DFT results

Q: What does r2SCAN give for Pb3O2(OH)2 (R3c)?
A: The splitting between the top two valence bands at the VBM is 0.18 eV.

Task: estimate the a calculation of effective masses (r2SCAN on HSE06's structure, without spin-orbit coupling) result for rhombohedral thulium carbodiimide.
Answer: splitting between the top two valence bands at the VBM 0.09 eV

Q: What does a calculation of effective masses (r2SCAN on HSE06's structure, without spin-orbit coupling) give for alpha-gallia (R-3c)?
A: The splitting between the top two valence bands at the VBM is 0.22 eV.

Task: estimate the a calculation of effective masses (r2SCAN on HSE06's structure, without spin-orbit coupling) result for monoclinic Li2InBS4 (Pc).
Answer: splitting between the top two valence bands at the VBM 0.11 eV

Q: What does r2SCAN give for rhombohedral As2Te2Se (R-3m)?
A: The splitting between the top two valence bands at the VBM is 0.97 eV.

Task: estimate the r2SCAN result for LiPtAsS2 (P21).
Answer: splitting between the top two valence bands at the VBM 0.03 eV

Q: What does a calculation of effective masses (r2SCAN on HSE06's structure, without spin-orbit coupling) give for hexagonal boron nitride (BN) (P63mc)?
A: The splitting between the top two valence bands at the VBM is 0.00 eV.

Task: estimate the a calculation of effective masses (r2SCAN on HSE06's structure, without spin-orbit coupling) result for orthorhombic LiBe2BS4 (Pmn21).
Answer: splitting between the top two valence bands at the VBM 0.16 eV

Task: estimate the r2SCAN+rVV10 result for orthorhombic Al4Ge3Sb4SiO24 (Pmm2).
Answer: splitting between the top two valence bands at the VBM 0.69 eV

Q: What does r2SCAN give for Ti15Sn4WO40 (P1)?
A: The splitting between the top two valence bands at the VBM is 2.64 eV, the smallest energy separation to the next band among states near the valence band maximum is 1.93 eV and the abs(E_v↑ − E_v↓) is 0.00 eV.

Q: What does r2SCAN+U give for orthorhombic LiMg2AlV4O8 (C222)?
A: The splitting between the top two valence bands at the VBM is 0.26 eV, the smallest energy separation to the next band among states near the valence band maximum is 0.16 eV and the abs(E_v↑ − E_v↓) is 0.40 eV.

Q: What does r2SCAN+rVV10 give for MgAlSbTe (Pmn21)?
A: The splitting between the top two valence bands at the VBM is 0.60 eV, the smallest energy separation to the next band among states near the valence band maximum is 0.08 eV and the abs(E_v↑ − E_v↓) is 0.00 eV.

Task: estimate the r2SCAN result for monoclinic DyLuCu2O4 (P2/m).
Answer: splitting between the top two valence bands at the VBM 0.35 eV

Q: What does a calculation of effective masses (r2SCAN on HSE06's structure, without spin-orbit coupling) give for orthorhombic MgBe3S4 (Pmn21)?
A: The splitting between the top two valence bands at the VBM is 0.06 eV.

Task: estimate the a calculation of effective masses (r2SCAN on HSE06's structure, without spin-orbit coupling) result for SnGeSiO6 (P42nm).
Answer: splitting between the top two valence bands at the VBM 0.79 eV

Task: estimate the a calculation of effective masses (r2SCAN on HSE06's structure, without spin-orbit coupling) result for trigonal ZnThN2 (P3m1).
Answer: splitting between the top two valence bands at the VBM 0.79 eV